At the PBE+D3(BJ) level, trigonal NbSeTe (P3m1) (-3.6% biaxial strain in the (0001) plane) shows a D(E) averaged from about 0.4 eV below to about 0.4 eV above EF of 0.825 states/eV per atom, an E_strained − E_unstrained of 31.23 meV atom⁻¹ and a mean biaxial stress (tension positive) of -5.744 GPa. At the PBE level, L10 NiZn (P4/mmm) (-0.5% uniaxial strain along [110]) shows a lattice constant a of 2.707 angstrom, a unit-cell parameter c of 3.298 angstrom, a D_calc of 8.524 g/cm³, an average nearest-neighbor distance of 2.524 angstrom, a shortest Zn nearest-neighbour distance of 2.524 angstrom and a longest Zn–X distance (X = first-shell neighbor) of 2.707 angstrom. Experimentally, unstrained NiZn (L1_0, P4/mmm) has a = 3.87 Å (face-centred tetragonal cell).